crystal & symmetry & method & result \\
\hline
TiTaMo$_2$ & Fm-3m, no. 225 & r²SCAN & Fermi-level DOS including spin-orbit effects 1.19 per eV per atom \\
YIr$_2$GaB & Cmcm, no. 63 & r²SCAN & Fermi-level DOS including spin-orbit effects 0.38 per eV per atom \\
ScZr$_3$Pt$_2$ & Pmc2$_1$, no. 26 & r²SCAN & Fermi-level DOS including spin-orbit effects 0.50 per eV per atom; atomization energy per atom with SOC 6.09 eV per atom \\
Ca2AgAu3 & Cm & r²SCAN & Fermi-level DOS including spin-orbit effects 0.31 per eV per atom \\
Y$_2$PtZn & Fm-3m, no. 225 & r²SCAN & Fermi-level DOS including spin-orbit effects 0.41 per eV per atom; atomization energy per atom with SOC 4.53 eV per atom \\
A15 Ta$_3$Ge & - & r²SCAN & Fermi-level DOS including spin-orbit effects 1.23 per eV per atom \\
YbLuRh$_4$ & F-43m, no. 216 & r²SCAN & Fermi-level DOS including spin-orbit effects 2.02 per eV per atom \\
Ti$_5$Sn$_3$B & P6$_3$/mcm, no. 193 & r²SCAN & Fermi-level DOS including spin-orbit effects 0.73 per eV per atom \\
TcTeS & F-43m, no. 216 & r²SCAN & Fermi-level DOS including spin-orbit effects 0.04 per eV per atom \\
Ag$_2$Au$_7$Al$_2$ & Imm2, no. 44 & r²SCAN & Fermi-level DOS including spin-orbit effects 0.27 per eV per atom \\
Ti2CrPt & P4/mmm & r²SCAN & Fermi-level DOS including spin-orbit effects 0.55 per eV per atom; atomization energy per atom with SOC 5.01 eV per atom \\
Mg$_2$In$_2$Sn$_3$ & Cmmm, no. 65 & r²SCAN & Fermi-level DOS including spin-orbit effects 0.42 per eV per atom \\